Computed values

Compound	Space group	Functional	Remark	Highest optical phonon frequency at Γ [1/cm]
In2AlNAs2	I-4m2	HSE06	without LO-TO splitting	443